First-principles data

Formula  Space group  Theory  Bulk modulus [GPa]
ordered In0.5Al0.5N  Pmn21, no. 31  MACE-MPA-0+D3(BJ) (machine-learned potential)  147